- monoclinic hafnia, Hf-site Tc, charge -1, spin 1, about C1 symmetry, nucleus: Tc with 6 O at 2.00 to 2.23 Å, part of the defect and with the most spin: hybrid DFT (HSE06) (remark: transition-metal guests' couplings missed their lab check; the orbital term is left out, and may be large) principal value of A(⁹⁹Tc) smallest in magnitude -199 MHz, intermediate-magnitude principal value of the ⁹⁹Tc hyperfine tensor -385 MHz, principal value of A(⁹⁹Tc) largest in magnitude -474 MHz, core-polarization contribution to the ⁹⁹Tc isotropic hyperfine coupling -78.3 MHz
- beta-gallium(III) oxide, Ga-site Tc, charge +1, spin 3/2, on the Ga site with 6 O at a mean 2.00 Å, about Cs symmetry, nucleus: Tc with 6 O at 1.97 to 2.05 Å, part of the defect and with the most spin: hybrid DFT (HSE06) (remark: transition-metal guests' couplings missed their lab check; the orbital term is left out, and may be large) principal value of A(⁹⁹Tc) smallest in magnitude -327 MHz, intermediate-magnitude principal value of the ⁹⁹Tc hyperfine tensor -337 MHz, principal value of A(⁹⁹Tc) largest in magnitude -343 MHz, core-polarization contribution to the ⁹⁹Tc isotropic hyperfine coupling -79.6 MHz